Computed values

Crystal, Theory, gap between the layers' outermost nuclei [Å]
V₂NiSe₄ bilayer, r2SCAN+rVV10, 3.04